Calculated properties

Formula; Symmetry; Case; Theory; Remark; Result
bare surface of noncrystalline Al2O3; -; etch step Cl2(g) → Cl (on 1 Al) + Cl (on 1 O), with the surface's Al-O formed (Cl2 breaking its Cl-Cl bond), in-plane cell area of 1.11 nm²; rev-vdW-DF2//r²SCAN+rVV10; "not checked against measurements; one patch of a glass that a learned potential made"; "energy barrier from the adsorbed reactants to the transition state 0.66 eV; transition state energy E_TS referenced to the free reactants 0.00 eV; backward activation energy E_a,b 0.18 eV"
amorphous In-Ga mixed oxide with a molar In-to-Ga ratio of 1:2; -; "In atom (neighbours O at 2.05, 2.11, 2.13, 2.25 and 2.26 Å; nearest metal Ga at 3.01 Å; 5.11 Å from the defect) at an O vacancy with one H 3.7 Å away (charge 0; as H on metal; the missing O was bonded to 3 Ga; the metals nearest to the vacant site are Ga at 1.8 Å, Ga at 1.9 Å, In at 2.7 Å, Ga at 2.9 Å and Ga at 3.8 Å)"; HSE06 on r²SCAN geometries; "a learned potential made the glass; this form is never the stable one in HSE06"; "local s spin magnetization inside the PAW sphere 0.002 electrons; atomic p spin population (PAW sphere) 0.001 electrons; d-orbital spin population in the atom's PAW sphere 0.000 electrons"
HfZrO4; P-1; gadolinium at the hafnium position (GdHf), ordered phase of the alloy; DD-RSH-CAM; this method missed its lab check; "maximum stable charge state, q_max 1 e; lowest stable net charge -1 e"
C at a Σ = 13 (510)[001] symmetric tilt GB in body-centred cubic W; -; solute coverage of one atom per 0.77 nm²; RPBE; the same calculation in r2SCAN missed its lab check; E_seg at the most stable segregation site, relative to an interstitial site in bulk W (negative if bound) -2.76 eV
α-quartz SiO2; P3221; C on O's site next to a vacancy of O, net spin 2 μB at charge 0 and 1 μB at charge -1; HSE06 + one-dimensional multiphonon theory; "the spin is unsure; from an extrapolated curve; such values missed their lab check badly, and real capture can be far faster"; "electron-capture cross section of the 0 charge state at 300 K, direct multiphonon process 2.6e-23 cm²; electron-capture cross section of the 0 charge state at 150 K, direct multiphonon process 1.1e-23 cm²; electron-capture cross section of the 0 charge state at 450 K, direct multiphonon process 1.2e-22 cm²; electron trapping coefficient at 300 K via direct multiphonon emission, trap charge state 0 prior to capture 4.3e-16 cm³/s; E_σ for electron capture near 300 K, initial charge state q = 0 0.07 eV"
clean rutile SnO2 (110) surface; -; ordered monolayer of the thiol C11H22S (R-SH → RS* + H*, R = undec-10-enyl, H* on a surface anion), grafting density 3.11 molecules/nm², 2 per simulation cell; optB88-vdW on rev-vdW-DF2 geometries; "this kind of calculation missed its lab check; sensitive to the slab's thickness; such changes were mostly too negative"; work function shift ΔΦ on coating (vacuum-level step, excluding band bending) -1.21 eV
the transition state of the gas-phase protolysis Ta(OH)2I3 + H2O → Ta(OH)3I2 + HI; -; singlet path, step 1 of 2; ωB97X-D3(BJ); -; "abs(ν_imag) 54 1/cm; q_Hirshfeld (first reactant fragment) -0.14 e"
gaseous AsH2(iPr); -; name: isopropylarsine; binary-encounter-Bethe (BEB) theory on Hartree-Fock orbitals with an ωB97M-V threshold; this method missed its lab check; peak total electron-impact ionisation cross-section 12.8 Å²
Ga7AlAs8; F-43m; hafnium at the aluminum position (HfAl), ordered phase of the alloy; r2SCAN meta-GGA; -; "r_min(Hf–As), charge state q = 0 2.57 angstrom; hafnium displacement from the lattice site in the 0 charge state 0.03 angstrom"
AlH2* + CuI* → AlH2I* + Cu* on Al/Cu-terminated η2-CuAl(001) (b < c < a setting); -; -; harmonic transition-state theory on rev-vdW-DF2; "this method missed its lab check on barriers; the saddle is only one stage's, and another may be higher; DFT didn't follow the whole path"; "log10 of the forward rate coefficient in s⁻¹ per surface site at 200 °C, for unit coverages of the reactants 6.8; log10 of the forward rate coefficient in s⁻¹ per surface site at 300 °C, for unit coverages of the reactants 7.7; log10 of the forward rate coefficient in s⁻¹ per surface site at 400 °C, for unit coverages of the reactants 8.4; common logarithm of the rate constant of the back reaction in s⁻¹ per site, at 300 °C and unit coverages 11.7"
bare Rh(111); -; ordered monolayer of the carboxylic acid C3H6O2 (R-COOH → RCOO* + ½ H2, R = ethyl); rev-vdW-DF2; "not checked against measurements; a small difference, which magnifies errors"; "grafting energy per additional molecule between grafting densities of 4.02 and 4.60 nm⁻² (negative = favourable) -1.1 eV; grafting energy per additional molecule between grafting densities of 4.60 and 5.36 nm⁻² (negative = favourable) -0.8 eV"
single Nb_Si defect 3.1 Å beneath the Si-terminated PtSi(011) surface; -; Nb relaxes to an off-site position, axes chosen so that b < a < c; RPBE on rescaled rev-vdW-DF2 geometries; the same calculation in rev-vdW-DF2 missed its lab check on pure metals; "E_f(Nb_Si) with respect to solid Nb and Si 1.33 eV; segregation energy E_seg with respect to the same type of site at a depth of 5.1 Å (negative if this site is favoured) -0.47 eV"
Ga2O3 (amorphous); -; "O atom (bonded to 3 Ga; 2.86 Å from the defect) at an O vacancy (charge 0; the missing O was bonded to 3 Ga; nearest metals Ga at 1.6 Å, Ga at 1.6 Å, Ga at 2.7 Å, Ga at 3.1 Å and Ga at 3.6 Å)"; LAK on r²SCAN geometries; "such values missed their lab check; a learned potential made the glass"; ¹⁷O QCC (C_Q) 5.71 MHz
Ru/Ti(0001) (single adatom, 3% biaxial tensile strain); -; -; r²SCAN+rVV10; not checked against measurements; E_exch, barrier for swapping with a top-layer atom 0.856 eV
Ir; Fm-3m; Mo randomly substituted for Ir, 2.9 defects per 100 lattice sites; DFT (PBEsol); -; DOS at E_F 0.88 states/(eV atom)
clean TiN(100) surface; -; "C atom (in C9H24N3Zr; bonded to 3 H and N; one of 3 alike) of the adsorbed product of the step Zr(NEtMe)4 → Zr(NEtMe)3* + NEtMe*, coverage 0.86 × 10¹⁴ cm⁻²"; r²SCAN on r²SCAN+rVV10 geometries; "the product may have lower forms; the hole is probably overscreened in this small cell"; "Bader charge on core-ionised C, counting the hole's positive charge -0.77 e; change in adsorbate Bader electron population from the ground state to the core-hole state (overestimates electron transfer) 0.66"